Computed values

Crystal	Space group	Case	Theory	Remark	ΔE_sub [eV]
LaYIn6	P4/mmm	K substituting for La (KLa), 1 of 4 replaced	TM	doubtful: it includes the strain energy of another functional's geometry	2.52
Mg2ZrTiN4	P2/m	Sc substituting for Zr (ScZr), 1 of 4 replaced	rev-vdW-DF2	doubtful: it includes the strain energy of another functional's geometry	0.85
HfS3	P21/m	Lu substituting for Hf, 1 in 8	LDA	doubtful: it includes the strain energy of another functional's geometry	0.71
YPdZn	P31m	Au substituting for Zn, 1 in 9	r2SCAN	-	-0.51
2H-tantalum(IV) selenide	P63/mmc	Sr substituting for Ta (SrTa), 1 of 8 replaced	rMS-RPBEl	doubtful: it includes the strain energy of another functional's geometry	2.00
palladium	-	substitutional Li (LiPd), 1 of 27 replaced	r2SCAN	-	-1.16
rutile germanium(IV) oxide	P42/mnm	Sn substituting for Ge (SnGe), 1 of 16 replaced	MS1	doubtful: it includes the strain energy of another functional's geometry	0.53
BaTiV2O8	P-3m1	Br substituting for O (Br_O) (1-fold site), 1 of 24 replaced	r2SCAN	-	1.99
Li2SnGeS4	Cm	Sb substituting for Ge (SbGe), 1 of 4 replaced	HSE06	-	1.94
ZrTa5Al2C4	P-3m1	Nb substituting for Ta (NbTa) (site 3 of 3), 1 of 20 replaced	MACE-MPA-0 (machine-learned potential)	-	0.14
CaLa4Se5	I4/m	Te substituting for Se (next to 1 Ca and 5 La), 1 in 15	PET-MAD-S 1.6 (machine-learned potential)	-	1.01
In2AlN2P	Pm	As substituting for P (AsP) (next to 4 In), 1 of 4 replaced	r²SCAN+SOC	doubtful: it includes the strain energy of another functional's geometry	0.50
CsLaSTe	R3m	Lu substituting for La (LuLa), 1 of 13 replaced	r2SCAN	-	0.79
ScRhAs	P31m	Si substituting for As (SiAs) (next to 6 Rh and 3 Sc), 1 of 9 replaced	PBEsol	-	-0.78
monoclinic LaTaO4	P21/c	Sn substituting for Ta, 1 in 4	PBEsol	-	6.76
Ca2NI	P63/mmc	Sr substituting for Ca (SrCa), 1 of 16 replaced	HSE06	doubtful: it includes the strain energy of another functional's geometry	0.26
SnSi5C3Ge3	Pmm2	P substituting for C (PC) (site 1 of 3), 1 of 12 replaced	r2SCAN	-	-0.73
TiAu2	I4/mmm	Y substituting for Ti (YTi), 1 of 9 replaced	mBEEF	doubtful: it includes the strain energy of another functional's geometry	-0.72
Sc2Ni5Cu5	Pmmm	Ti substituting for Sc (TiSc) (next to 10 Cu and 8 Ni), 1 of 4 replaced	SCAN+rVV10	doubtful: it includes the strain energy of another functional's geometry	1.48
ZnGaAlS4	I-4	B substituting for Zn, 1 in 5	LDA	doubtful: it includes the strain energy of another functional's geometry	3.18
IrBiSe	P213	Sn substituting for Bi (SnBi), 1 of 8 replaced	r2SCAN	doubtful	0.08
Nb2AlSb3	P-4m2	Bi substituting for Sb (BiSb) (8-fold site), 1 of 24 replaced	r²SCAN+SOC	doubtful: it includes the strain energy of another functional's geometry	1.24
Sn5BiSe6	C2/m	Pb substituting for Sn (PbSn) (site 3 of 3), 1 of 20 replaced	TM	doubtful: it includes the strain energy of another functional's geometry	-0.08
TiS3	P21/m	Ir substituting for Ti, 1 in 8	optB88-vdW	doubtful: it includes the strain energy of another functional's geometry	5.12
LaCoC2	Cc	Mn substituting for Co, 1 in 8	MACE-MPA-0 (machine-learned potential)	-	0.30
B11 TiAg	-	Co substituting for Ag (CoAg), 1 of 16 replaced	MACE-MPA-0 (machine-learned potential)	-	0.51
Hf8CN4	R-3m	S substituting for N (site 2 of 2), 1 in 8	r²SCAN+D3(BJ)-ATM	doubtful: it includes the strain energy of another functional's geometry	2.03
cubic BaZrO3	Pm-3m	Ce substituting for Zr, 1 in 7	GAM	-	1.07
K5CoSeO2	P4/mmm	As substituting for Se (AsSe), 1 of 4 replaced	r2SCAN	-	2.47
In8N3As5	Pmm2	Se substituting for As (SeAs) (site 1 of 3), 1 of 10 replaced	rev-vdW-DF2	doubtful: it includes the strain energy of another functional's geometry	-0.83
InS	Pnnm	Ge substituting for S, 1 in 16	HSE06	doubtful: it includes the strain energy of another functional's geometry	2.62
Mg2SnSiAs4	I-4	Ga substituting for Mg (GaMg) (site 2 of 2), 1 of 10 replaced	PBEsol	-	1.37